- LiCsTe2 (P63/mmc), 1.5 GPa: DFT (PBE) volume 38 Å³/atom
- Ga3PSb2 (I-4m2): revPBE volume 28 Å³/atom
- vacancy-ordered double perovskite HfCs2Cl6: DFT (r2SCAN) volume 32 Å³/atom
- GaAlCO (R3m), 20 GPa: DFT (PBEsol) volume 11 Å³/atom